Simulation summary

When monoclinic Cu4Zn2Sn2CSe7 (space group Cm) (middle pair) is calculated with HSE06 (remark: doubtful: it includes the strain energy of another functional's geometry), the pair binding energy (negative = bound) is 0.061 eV.

We ran PBEsol on In5GaAl3As9 (space group P1) (middle pair) (remark: doubtful: the reference from which the result counts may be unsound) and found that its pair binding energy (negative = bound) is 0.078 eV.

We ran rVV10 on trigonal ordered ZrTaSe3.5S0.5 (space group P-3m1) (middle pair) (remark: doubtful: the cell, or its vacuum, may be too small for this result) and found that its pair binding energy (negative = bound) is 0.027 eV.

We ran mBEEF on monoclinic K4Y2Sb2Se7I (space group Cm) (far pair) (remark: doubtful: it includes the strain energy of another functional's geometry) and found that its pair binding energy (negative = bound) is -0.637 eV.

We ran SCAN on Cd9Se3Te5S (space group P31m) (middle pair) (remark: doubtful: it includes the strain energy of another functional's geometry) and found that its pair binding energy (negative = bound) is -0.046 eV.

When triclinic YZr5Ti6Ir6 (space group P-1) (far pair) is calculated with r2SCAN+D3(BJ) (remark: doubtful: it includes the strain energy of another functional's geometry), the pair binding energy (negative = bound) is 0.004 eV.

We ran r2SCAN+D4 on monoclinic Cd6Hg12Zn3Te19I2 (space group Cm) (close pair) (remark: doubtful: it includes the strain energy of another functional's geometry) and found that its pair binding energy (negative = bound) is 0.439 eV.

When Sc3Hf9Al22Ga2 (space group P1) (close pair) is calculated with PBEsol (remark: doubtful: the reference from which the result counts may be unsound), the pair binding energy (negative = bound) is -0.021 eV.